Calculated properties

Q: What does hybrid DFT (HSE06) give for trigonal NaLiTa2S4 in P-3m1 (biaxially strained by -1% in the (0001) plane)?
A: The volume per atom is 16 A^3/atom.

Q: What does PET-OMAD-S+D3(BJ) (machine-learned potential) give for tetragonal Ga5P4As in I-4m2?
A: The volume per atom is 20 A^3/atom.

Task: estimate the r²SCAN+rVV10 result for trigonal SnPbGe2Te6 in P312 (biaxially strained by -1% in the (0001) plane).
Answer: volume per atom 33 A^3/atom

Task: estimate the DFT (r2SCAN) result for triclinic iron tetranitride in P-1 (biaxially strained by -3% in the (001) plane).
Answer: volume per atom 7 A^3/atom